{"formula": "Sc₅AsTe₅", "sg": "C2/m", "xc": "r²SCAN+rVV10", "remark": "metallic, and in good metals electrons carry most of the heat", "Wiedemann–Franz estimate of the electron thermal conductivity in r2SCAN at 300 K [W/(m K)]": 18, "Pugh ratio (K/G)": 1.51, "compressional wave velocity [km/s]": 4.59, "transverse speed of sound [km/s]": 2.73, "Debye sound velocity vD [km/s]": 3.02, "Debye temperature θD [K]": 303, "lower limit of lattice thermal conductivity [W/(m K)]": 0.64}
{"formula": "CuC3NH4I", "sg": "P-1", "xc": "r²SCAN+rVV10", "mh* (DOS) [m_e]": 4.1, "VB effective density of states at 300 K [per cm³]": 2.1e+20, "energy offset between the first and second valence bands [eV]": 0.17}
{"formula": "C₁₀H₁₆O₁₀Zn", "sg": "P1̄", "xc": "r²SCAN+rVV10 shifted to the HSE06 gap", "n (λ = 589 nm, E at 49° to a)": 1.51, "principal index of refraction at λ = 589 nm with vibration direction 36° from c": 1.79, "n (λ = 589 nm, E at 42° to a)": 1.82}
{"formula": "Ni₆CuSb", "sg": "P6̄m2", "xc": "r²SCAN", "mean atoms-in-molecules (AIM) basin volume for Ni [Å³]": 11.1, "mean atoms-in-molecules (AIM) basin volume for Cu [Å³]": 11.2, "mean atoms-in-molecules (AIM) basin volume for Sb [Å³]": 15.7}